Computed values

r2SCAN+rVV10 gives tetragonal-phase (P4mm) PbZr0.5Ti0.5O3(001) with SrO-terminated SrIrO3(001) top and bottom contacts shorted together (17 cation planes thick, ending in (Zr,Ti)O2, ordered alloy, cubic perovskite SrIrO3 strained to fit the film, abrupt single-domain model, at the interface that the polarization points away from) (remark: not checked against measurements) an areal density of contacts from the film's O to the electrode's Sr of 25.2 per nm², a shortest length of contacts from the film's O to the electrode's Sr of 2.60 Å, a mean length of contacts from the film's O to the electrode's Sr of 2.60 Å, an areal density of contacts from the film's Zr to the electrode's Sr of 12.6 per nm², a shortest length of contacts from the film's Zr to the electrode's Sr of 3.42 Å and a mean length of contacts from the film's Zr to the electrode's Sr of 3.42 Å.